Simulation summary

| Crystal | Space group | Case | Theory | Remark | Result |
|---|---|---|---|---|---|
| GeSb2Se4 | R-3m | - | LDA | doubtful: it includes the strain energy of another functional's geometry | ΔEf -0.1 eV per atom |
| titanium disulfide (TiS2) | P-3m1 | two-dimensional crystal, 3 layers | PBE+D3(BJ) | - | cleaving energy 0.6 J/m^2 |
| (100)-oriented ZnTeO4 surface | Pnma | 4.9 Å film | revPBE | doubtful: it includes the strain energy of another functional's geometry | γ_surf 1.1 J/m^2 |
| Sc6MgCdC2 | Fm-3m | Ga substituting for Mg, 1 in 4 | PBE | doubtful: it includes the strain energy of another functional's geometry | substitution energy -1.9 eV |
| tungsten molybdenum silicide (WMoSi4) | P4/mmm | - | PET-OMAD-S (machine-learned potential) | - | ΔEf -0.5 eV per atom |
| magnesium zinc telluride (MgZn2Te3) | P3m1 | (11-20)-oriented surface, 6.5 Å film | HSE06@PBE | - | calculated direct band gap 2.785 eV |
| In2NP | P3m1 | neutral Va_N defect, 36-atom cell | r2SCAN | - | DOS within ~0.4 eV of EF 0.150 states/eV per atom |
| NbRu2Al | Fm-3m | (110) surface, 8.6 Å film | PBEsol | doubtful: it includes the strain energy of another functional's geometry | γ_surf 2.8 J/m^2 |
| SbTe2I | Pmma | neutral Va_Sb defect, 32-atom cell, from the pure elements | vdW-DF-C09 | doubtful: it includes the strain energy of another functional's geometry | formation enthalpy 1.1 eV |
| Nb3N5 | Cmcm | (001) surface, 15.5 Å film | PET-OMAD-S (machine-learned potential) | - | γ_surf 1.6 J/m^2 |
| TiMn2Sn intermetallic | Ama2 | (100)-oriented surface, 6.6 Å film | PW91 | doubtful | calculated bandgap energy 0.0 eV |
| indium gallium phosphide (In3GaP4) | Pm | - | r2SCAN | - | mean separation ⟨d⟩ between indium and its 4 closest neighbors 2.545 Å |
| platinum tin molybdenum selenide (PtSnMoSe6) | R3 | two-dimensional crystal, 1 layer | r2SCAN+rVV10 | doubtful | conduction band minimum below the vacuum level 4.9 eV |
| K2PdBr3Cl | Amm2 | - | revPBE | - | calculated bandgap energy 1.2 eV |
| AlH3 | R-3c | (11-20) surface, 8.8 Å film | r2SCAN | - | conduction band minimum below the vacuum level 4.1 eV |
| rubidium gadolinium sulfide (RbGdS2) | R-3m | (11-20)-oriented surface, 4.1 Å film | PBEsol | - | valence band maximum below the vacuum level 5.0 eV |